Formula & Symmetry & Theory & Remark & Highest zone-center phonon frequency [cm-1] \\
\hline
Pd-Au-Sn compound Pd8AuSn2 & Immm & PBEsol & without LO-TO splitting & 209 \\